{"compound": "AlN", "system": "complex of a B-on-Al substitution and a Zr-on-Al substitution, in its lowest form at each charge", "method": "hybrid DFT (HSE06)", "remark": "not checked against measurements", "lowest eigenvalue of the elastic dipole tensor in charge state +1, with the Fermi level at the VBM (positive for lattice expansion) [eV]": -5.3, "P_2 (principal elastic dipole components ordered P_1 ≤ P_2 ≤ P_3, positive = expansive), q = +1, E_F = E_VBM [eV]": -3.3, "largest principal elastic dipole component, q = +1, Fermi level referenced to and set at the VBM (positive sign for lattice dilation) [eV]": -0.5}
{"compound": "beta-Si₃N₄", "system": "Fe-on-Si substitution, in its lowest form at each charge", "method": "DD-r²SCAN", "remark": "the supercell may bias an open shell's anisotropy; not checked against measurements", "lowest eigenvalue of the elastic dipole tensor in charge state -1, with the Fermi level at the VBM (positive for lattice expansion) [eV]": 9.7, "P_2 (principal elastic dipole components ordered P_1 ≤ P_2 ≤ P_3, positive = expansive), q = -1, E_F = E_VBM [eV]": 14.2, "largest principal elastic dipole component, q = -1, Fermi level referenced to and set at the VBM (positive sign for lattice dilation) [eV]": 15.7}
{"compound": "monoclinic HfO₂", "system": "complex of a Ba-on-Hf substitution and a F-on-O substitution, in its lowest form at each charge", "method": "DD-r²SCAN", "remark": "not checked against measurements", "lowest eigenvalue of the elastic dipole tensor in charge state -1, with the Fermi level at the VBM (positive for lattice expansion) [eV]": 15.2, "P_2 (principal elastic dipole components ordered P_1 ≤ P_2 ≤ P_3, positive = expansive), q = -1, E_F = E_VBM [eV]": 24.9, "largest principal elastic dipole component, q = -1, Fermi level referenced to and set at the VBM (positive sign for lattice dilation) [eV]": 36.1}
{"compound": "alpha-Al2O3", "space_group": "R-3c", "system": "Zn on Al's site next to interstitial H, in its lowest form at each charge", "method": "DD-r²SCAN", "remark": "the supercell may bias an open shell's anisotropy; not checked against measurements", "lowest eigenvalue of the elastic dipole tensor in charge state +2, with the Fermi level at the VBM (positive for lattice expansion) [eV]": 12.8, "P_2 (principal elastic dipole components ordered P_1 ≤ P_2 ≤ P_3, positive = expansive), q = +2, E_F = E_VBM [eV]": 14.8, "largest principal elastic dipole component, q = +2, Fermi level referenced to and set at the VBM (positive sign for lattice dilation) [eV]": 27.9}
{"compound": "Si", "system": "complex of a substitutional As impurity and a substitutional Se impurity, in its lowest form at each charge", "method": "DD-r²SCAN", "algebraically smallest eigenvalue of P_ij, the elastic dipole tensor, in the 0 charge state (positive if the crystal expands) [eV]": 1.5, "median of the three elastic dipole tensor eigenvalues for the defect with charge 0 (positive when the crystal tends to expand) [eV]": 1.5, "largest principal value of the elastic dipole tensor in charge state 0 (positive for lattice expansion) [eV]": 11.4}
{"compound": "cubic Sc₂O₃", "system": "complex of a F-on-O substitution and a N-on-O substitution, in its lowest form at each charge", "method": "hybrid DFT (HSE06)", "remark": "the supercell may bias an open shell's anisotropy; not checked against measurements", "lowest eigenvalue of the elastic dipole tensor in charge state +1, with the Fermi level at the VBM (positive for lattice expansion) [eV]": 2.9, "P_2 (principal elastic dipole components ordered P_1 ≤ P_2 ≤ P_3, positive = expansive), q = +1, E_F = E_VBM [eV]": 3.7, "largest principal elastic dipole component, q = +1, Fermi level referenced to and set at the VBM (positive sign for lattice dilation) [eV]": 6.0}
{"compound": "zinc-blende AlAs", "space_group": "F-43m", "system": "vacancy of Al next to interstitial H, in its lowest form at each charge", "method": "DD-r²SCAN", "remark": "the spin is unsure; not checked against measurements", "algebraically smallest eigenvalue of P_ij, the elastic dipole tensor, in the 0 charge state (positive if the crystal expands) [eV]": -1.6, "median of the three elastic dipole tensor eigenvalues for the defect with charge 0 (positive when the crystal tends to expand) [eV]": -1.0, "largest principal value of the elastic dipole tensor in charge state 0 (positive for lattice expansion) [eV]": 2.6}
{"compound": "4H-SiC", "system": "complex of a F-on-C substitution and a Ga-on-Si substitution, in its lowest form at each charge", "method": "hybrid DFT (HSE06)", "remark": "not checked against measurements", "lowest eigenvalue of the elastic dipole tensor in charge state +2, with the Fermi level at the VBM (positive for lattice expansion) [eV]": 6.7, "P_2 (principal elastic dipole components ordered P_1 ≤ P_2 ≤ P_3, positive = expansive), q = +2, E_F = E_VBM [eV]": 12.2, "largest principal elastic dipole component, q = +2, Fermi level referenced to and set at the VBM (positive sign for lattice dilation) [eV]": 13.1}
{"compound": "β-Ga2O3", "space_group": "C2/m", "system": "Be on Ga's site next to Cl on O's site, in its lowest form at each charge", "method": "DFT (r2SCAN)", "remark": "the spin is unsure; not checked against measurements", "lowest eigenvalue of the elastic dipole tensor in charge state +2, with the Fermi level at the VBM (positive for lattice expansion) [eV]": -6.0, "P_2 (principal elastic dipole components ordered P_1 ≤ P_2 ≤ P_3, positive = expansive), q = +2, E_F = E_VBM [eV]": 4.9, "largest principal elastic dipole component, q = +2, Fermi level referenced to and set at the VBM (positive sign for lattice dilation) [eV]": 14.9}
{"compound": "wurtzite GaN", "space_group": "P63mc", "system": "Be on Ga's site next to Be on Ga's site, in its lowest form at each charge", "method": "hybrid DFT (HSE06)", "remark": "not checked against measurements", "lowest eigenvalue of the elastic dipole tensor in charge state -1, with the Fermi level at the VBM (positive for lattice expansion) [eV]": -16.0, "P_2 (principal elastic dipole components ordered P_1 ≤ P_2 ≤ P_3, positive = expansive), q = -1, E_F = E_VBM [eV]": -15.6, "largest principal elastic dipole component, q = -1, Fermi level referenced to and set at the VBM (positive sign for lattice dilation) [eV]": -7.2}
{"compound": "MgO", "system": "complex of a Ga-on-Mg substitution and a H interstitial, in its lowest form at each charge", "method": "DD-r²SCAN", "remark": "not checked against measurements", "algebraically smallest eigenvalue of P_ij, the elastic dipole tensor, in the 0 charge state (positive if the crystal expands) [eV]": 7.2, "median of the three elastic dipole tensor eigenvalues for the defect with charge 0 (positive when the crystal tends to expand) [eV]": 15.3, "largest principal value of the elastic dipole tensor in charge state 0 (positive for lattice expansion) [eV]": 15.3}
{"compound": "rutile SnO₂", "system": "complex of a F-on-O substitution and an In-on-Sn substitution, in its lowest form at each charge", "method": "DD-r²SCAN", "remark": "the supercell may bias an open shell's anisotropy; not checked against measurements", "lowest eigenvalue of the elastic dipole tensor in charge state +1, with the Fermi level at the VBM (positive for lattice expansion) [eV]": -2.0, "P_2 (principal elastic dipole components ordered P_1 ≤ P_2 ≤ P_3, positive = expansive), q = +1, E_F = E_VBM [eV]": 9.9, "largest principal elastic dipole component, q = +1, Fermi level referenced to and set at the VBM (positive sign for lattice dilation) [eV]": 16.6}
{"compound": "sinoite (Si₂N₂O)", "system": "complex of a F-on-O substitution and a F-on-O substitution, in its lowest form at each charge", "method": "DFT (r2SCAN)", "remark": "not checked against measurements", "algebraically smallest eigenvalue of P_ij, the elastic dipole tensor, in the 0 charge state (positive if the crystal expands) [eV]": -14.4, "median of the three elastic dipole tensor eigenvalues for the defect with charge 0 (positive when the crystal tends to expand) [eV]": -0.8, "largest principal value of the elastic dipole tensor in charge state 0 (positive for lattice expansion) [eV]": 1.7}
{"compound": "ZrHfO₄", "space_group": "Pc, monoclinic", "system": "complex of a La-on-Hf substitution and a W-on-Hf substitution, an ordered alloy, in its lowest form at each charge", "method": "DFT (r2SCAN)", "remark": "the supercell may bias an open shell's anisotropy; not checked against measurements", "algebraically smallest eigenvalue of P_ij, the elastic dipole tensor, in the 0 charge state (positive if the crystal expands) [eV]": 11.0, "median of the three elastic dipole tensor eigenvalues for the defect with charge 0 (positive when the crystal tends to expand) [eV]": 14.0, "largest principal value of the elastic dipole tensor in charge state 0 (positive for lattice expansion) [eV]": 18.1}
{"compound": "BN", "space_group": "F-43m", "system": "Si on B's site next to Si on B's site, in its lowest form at each charge", "method": "DD-r²SCAN", "remark": "not checked against measurements", "lowest eigenvalue of the elastic dipole tensor in charge state +1, with the Fermi level at the VBM (positive for lattice expansion) [eV]": 28.1, "P_2 (principal elastic dipole components ordered P_1 ≤ P_2 ≤ P_3, positive = expansive), q = +1, E_F = E_VBM [eV]": 37.7, "largest principal elastic dipole component, q = +1, Fermi level referenced to and set at the VBM (positive sign for lattice dilation) [eV]": 39.3}
{"compound": "CaF₂", "space_group": "Fm3̄m, cubic", "system": "complex of a Na-on-Ca substitution and a F vacancy, in its lowest form at each charge", "method": "DD-r²SCAN", "remark": "not checked against measurements", "algebraically smallest eigenvalue of P_ij, the elastic dipole tensor, in the 0 charge state (positive if the crystal expands) [eV]": -0.7, "median of the three elastic dipole tensor eigenvalues for the defect with charge 0 (positive when the crystal tends to expand) [eV]": -0.1, "largest principal value of the elastic dipole tensor in charge state 0 (positive for lattice expansion) [eV]": -0.1}
{"compound": "α-quartz SiO2", "space_group": "P3221", "system": "Al on Si's site next to S on O's site, in its lowest form at each charge", "method": "DFT (r2SCAN)", "remark": "not checked against measurements", "lowest eigenvalue of the elastic dipole tensor in charge state +1, with the Fermi level at the VBM (positive for lattice expansion) [eV]": -8.5, "P_2 (principal elastic dipole components ordered P_1 ≤ P_2 ≤ P_3, positive = expansive), q = +1, E_F = E_VBM [eV]": 0.5, "largest principal elastic dipole component, q = +1, Fermi level referenced to and set at the VBM (positive sign for lattice dilation) [eV]": 11.0}
{"compound": "zinc-blende GaAs", "space_group": "F-43m", "system": "Cu on Ga's site next to Sn on Ga's site, in its lowest form at each charge", "method": "hybrid DFT (HSE06)", "algebraically smallest eigenvalue of P_ij, the elastic dipole tensor, in the 0 charge state (positive if the crystal expands) [eV]": -1.3, "median of the three elastic dipole tensor eigenvalues for the defect with charge 0 (positive when the crystal tends to expand) [eV]": 4.6, "largest principal value of the elastic dipole tensor in charge state 0 (positive for lattice expansion) [eV]": 4.9}
{"compound": "ZnO", "system": "complex of a N-on-O substitution and a Li interstitial, in its lowest form at each charge", "method": "hybrid DFT (HSE06)", "remark": "not checked against measurements", "lowest eigenvalue of the elastic dipole tensor in charge state +1, with the Fermi level at the VBM (positive for lattice expansion) [eV]": 4.4, "P_2 (principal elastic dipole components ordered P_1 ≤ P_2 ≤ P_3, positive = expansive), q = +1, E_F = E_VBM [eV]": 8.1, "largest principal elastic dipole component, q = +1, Fermi level referenced to and set at the VBM (positive sign for lattice dilation) [eV]": 8.2}
{"compound": "α-quartz GeO₂", "system": "Zn interstitial, in the lowest form on its migration path", "method": "hybrid DFT (HSE06)", "remark": "a rival form or path lies close; not checked against measurements", "lowest eigenvalue of the elastic dipole tensor in charge state +2, with the Fermi level at the VBM (positive for lattice expansion) [eV]": 0.4, "P_2 (principal elastic dipole components ordered P_1 ≤ P_2 ≤ P_3, positive = expansive), q = +2, E_F = E_VBM [eV]": 2.1, "largest principal elastic dipole component, q = +2, Fermi level referenced to and set at the VBM (positive sign for lattice dilation) [eV]": 2.2}
{"compound": "cubic diamond (C)", "system": "complex of a substitutional B impurity and a substitutional Sn impurity, in its lowest form at each charge", "method": "DFT (r2SCAN)", "remark": "the pair may not be bound", "lowest eigenvalue of the elastic dipole tensor in charge state -1, with the Fermi level at the VBM (positive for lattice expansion) [eV]": 52.0, "P_2 (principal elastic dipole components ordered P_1 ≤ P_2 ≤ P_3, positive = expansive), q = -1, E_F = E_VBM [eV]": 52.0, "largest principal elastic dipole component, q = -1, Fermi level referenced to and set at the VBM (positive sign for lattice dilation) [eV]": 52.9}